At the transition-state theory on RPBE with r2SCAN+rVV10's prefactor level, a single Ag atom adsorbed at the B step edge (triangular microfacet) of Au(111) (remark: the same calculation in r2SCAN+rVV10 missed its lab check on barriers) shows a hopping rate per path along the step edge, at its foot, at 25 °C of 1.2e+09 s⁻¹, a hopping rate per path along the step edge, at its foot, at 100 °C of 5.3e+09 s⁻¹, a hopping rate per path along the step edge, at its foot, at 250 °C of 2.7e+10 s⁻¹ and a hopping rate per path along the step edge, at its foot, at 400 °C of 6.7e+10 s⁻¹.
According to r2SCAN+rVV10, a bilayer of H-WSTe (Te-W-S from the bottom) on H-WSTe (S-W-Te from the bottom) in AbA BaB stacking (sites lettered from the bottom, anions in capitals) (remark: not checked against measurements) has an energy of the valence band top at the Gamma point measured from the vacuum level above of -5.863 eV, a share of the VBM partial charge density in layer 1 from the bottom of 50 %, a share of the VBM partial charge density in layer 2 from the bottom of 50 %, an E_CBM at wave vector 0.59 × ΓK w.r.t. the vacuum above the top surface of -4.707 eV, a layer-projected weight of the conduction band minimum (CBM) on layer 1 from the bottom of 50 % and a layer-projected weight of the conduction band minimum (CBM) on layer 2 from the bottom of 50 %.
At the DD-r2SCAN level, arsenic replacing zinc in wurtzite zinc oxide (total magnetic moment 0 μB for q = +3 and 1 μB for q = +2) (remark: one charge is never the lowest (negative U)) shows a triple donor level (3+/2+) above Ev of 2.67 eV and a triple donor level (3+/2+) below Ec of 0.68 eV.
According to rev-vdW-DF2, the reaction Si2H6* + Cl* → SiH3SiH2* + HCl* on Si-terminated Mo3Si(110) precovered with 8.9 Cl per nm² (slab cell with a surface area of 1.35 nm²) (remark: the barrier may be too high, as the path starts above the reactants' lowest state; the surface itself rearranges; the layer rearranges into a higher form than its reference, and a lower one may exist) has a d(Si–H) at the transition state for the bond being cleaved of 1.94 angstrom, a TS H···Cl distance (bond formation) of 1.51 angstrom, a rigid-slab imaginary frequency at the first-order saddle point, given as a positive number of 413 1/cm, a net atomic Bader charges summed over the adsorbate in the transition state of -0.09 e and a ZPE difference between transition state and initial state of -0.09 eV.